1. bare TiN(100), reaction [C6H4N3]* + MoO2Cl2 → Cl* + [C6H4N3]MoO2Cl* at a full inhibitor layer of benzotriazole (bound by benzotriazole → C6H4N3* + ½ H2; 5.0 per nm²), less one molecule per cell,, 1.78 nm² cell: r²SCAN+rVV10 (remark: an unconfirmed saddle) Bader charge of the reacting Ti atom at the transition state 1.97 e, Bader charge of the reacting N atom at the transition state -0.27 e, Bader charge of the reacting Mo atom at the transition state 1.94 e, Bader charge of the reacting Cl atom at the transition state -0.61 e